At the rev-vdW-DF2 level, atomic Si adsorbed on Al/Cu-terminated θ-CuAl2(101) shows a shortest Si–Cu bond length between adsorbate and surface of 2.42 Å and a shortest Si–Al bond length between adsorbate and surface of 2.55 Å.